DFT results

| compound | case | theory | remark | TS energy vs. gas-phase reactant [eV] |
|---|---|---|---|---|
| decomposition of surface-bound AlHF2 to surface-bound AlHF and fluorine adatom on Mo(110) | - | rev-vdW-DF2 | this method missed its lab check | -1.85 |
| SiH2I2* → SiH2I* + I* on Co/Si-terminated CoSi(100) | - | rev-vdW-DF2 | this method missed its lab check; it probably has a faster way to split | -2.40 |
| reaction AlH(CH3)2* → Al(CH3)2* + H* on Al-terminated θ-CuAl2(001) precovered with 2.2 acac per nm² | 1.83 nm² cell, acac: acetylacetonate | rev-vdW-DF2 | this method missed its lab check on clean surfaces' barriers; the layer has a lower arrangement that the search missed; the surface itself rearranges; counts from the reactant's rearranged layer | -0.91 |
| loss of one I atom from adsorbed SiI2 to the surface, forming SiI* and I*, on Si-terminated MoSi2(112) in the tetragonal phase | - | rev-vdW-DF2 | this method missed its lab check | -2.36 |
| surface step SiH3I(ads) → SiH2I(ads) + H(ads) on CsCl-structured RuSi(110) with mixed Ru/Si termination | - | optB88-vdW//rev-vdW-DF2 | the same calculation in rev-vdW-DF2 missed its lab check; it probably has a faster way to split | -1.29 |
| reaction RuCp2* → Ru(cyclo[CCHCHCHCH])(Cp)* + H* on Ru(0001) precovered with 10.1 H per nm² | simulation cell of 1.59 nm² in the surface plane | r2SCAN+rVV10//rev-vdW-DF2 | the same calculation in rev-vdW-DF2 missed its lab check on clean surfaces' barriers; the search may have missed a lower arrangement of the layer; any barrier to entering the layer is left out | -1.06 |
| C2H2* → 2 CH* on N-precovered Rh(111) (4.0 N/nm²) | simulation cell of 1.01 nm² in the surface plane | rev-vdW-DF2 | this method missed its lab check on clean surfaces' barriers; the saddle has no imaginary mode on a rigid slab; any barrier to entering the layer is left out; DFT didn't follow the whole path | -1.92 |
| O–Si bond cleavage in adsorbed SiO, leaving O* and Si*, on IrAl(110) with mixed Al/Ir termination | - | optB88-vdW//rev-vdW-DF2 | the same calculation in rev-vdW-DF2 missed its lab check; only an estimate, as no saddle converged | -2.29 |